Computed values

The reaction H2(g) + Cl* → H* + HCl(g) (exchange with a surface group; the molecule's H atom bonds to the surface group's Cl atom, and the rest of the molecule stays on the surface) at a surface In atom on H-passivated InN(0001), except at the reaction site (H coverage of 3/4 monolayer, adjacent In-H group, surface supercell of 1.30 nm²) was studied in RPBE//r²SCAN+rVV10 (remark: not checked against measurements), where its adsorption energy before reaction (negative if bound) equals 0.00 eV and its reaction energy (from the separated reactants to the separated products) equals 1.12 eV.

Within HSE06-D3(BJ)//r²SCAN+rVV10 with a CCSD(T) cluster correction, the etch step (*CH2)(*O)2SiF + H(g) → (*CH2)(*O)SiHF + *O• (H• breaking the Si-O back bond, from the Si side; CH2 in place of one of the site's O neighbours) on α-cristobalite SiO$_{2}$(101) surface with 4.9 single silanols/nm² (1.63 nm² surface cell) (remark: not checked against measurements) is found to have an adsorption energy before reaction (negative if bound) of -0.02 eV and a reaction energy (from the separated reactants to the product) of 2.18 eV.

The reaction Ga(CH3)3(g) → Ga(CH3)2* + CH3* (dissociative adsorption; Ga(CH3)2 goes to the As atom and CH3 to the Ga atom) at two bonded surface atoms (bare Ga and bare As) on bare GaAs(110) with an in-plane strain of −3.0% (1.27 nm² surface cell) was studied in r²SCAN+rVV10 (remark: not checked against measurements), where its adsorption energy before reaction (negative if bound) equals -0.95 eV and its reaction energy (from the separated reactants to the product) equals -1.33 eV.

Within r²SCAN+rVV10, the reaction SiF4(g) → SiF3* + F* (dissociative adsorption; SiF3 goes to the Ge rest atom and F to the Ge adatom) at an adatom and the nearest rest atom (bare Ge and bare Ge) on clean Ge(111)-(2×2) with adatoms (1.66 nm² surface cell) (remark: not checked against measurements) is found to have an adsorption energy before reaction (negative if bound) of -0.25 eV and a reaction energy (from the separated reactants to the product) of -0.05 eV.

Within HSE06-D3(BJ)//r²SCAN+rVV10 with a ωB97M-V cluster correction, the etch step (*Ge)(*Si)GeCl2 + Cl(g) → (*Ge)GeCl3 + *Si• (Cl• breaking the Ge-Si back bond, from the Ge side; once the site has reacted with 1 Cl2) on Si$_{0.5}$Ge$_{0.5}$(100)-(2×1) with one Cl per dimer atom (at a site where one Ge atom starts bonded to Cl at 2.18, Cl at 2.27, Si at 2.44, Ge at 2.53 Å, 1.22 nm² cell) (remark: not checked against measurements; includes the strain of a crowded layer; one random arrangement of the alloy; without the halogen atom's spin-orbit coupling) is found to have an adsorption energy before reaction (negative if bound) of -0.22 eV.

Within r²SCAN+rVV10, the reaction O-H* + GaMe3 → O-GaMe2* + CH4 (first ligand exchange) on hydroxylated Al$_{2}$O$_{3}$(0001) of the α phase, with 5.1 terminal and 5.1 bridging OH groups per nm² (1.37 nm² supercell) (remark: not checked against measurements) is found to have an adsorption energy before reaction (negative if bound) of -0.99 eV, a reaction energy (from the separated reactants to the separated products) of -2.05 eV, a reaction energy (from the separated reactants to the separated products, at the best site found) of -2.24 eV and a reaction energy (from the separated reactants to the adsorbed products, before desorption) of -1.95 eV.

The etch step O2(g) → 2 O (each on 1 Ta) (O2 breaking its O-O bond) on bare cubic TaN(100), distorted (1.54 nm² cell) was studied in RPBE//r²SCAN+rVV10 (remark: not checked against measurements; its electronic state is in doubt; the ideal slab's distortion is peculiar to this cell), where its adsorption energy before reaction (negative if bound) equals -3.23 eV and its reaction energy (from the separated reactants to the product) equals -7.38 eV.

The etch step (*Si)2(*SiH)Si• + CH3Cl(g) → (*Si)2(*SiH)SiCl + CH3(g) (the dangling bond taking Cl from CH3Cl) on H-terminated Si(100)-(2×1) (one H per dimer atom) (1.18 nm² surface cell) was studied in r²SCAN+rVV10 (remark: not checked against measurements), where its adsorption energy before reaction (negative if bound) equals -0.24 eV, its reaction energy (from the separated reactants to the separated products) equals -0.62 eV, its reaction energy (from the separated reactants to the adsorbed products, before desorption) equals -0.67 eV and its desorption energy of the gaseous product equals 0.06 eV.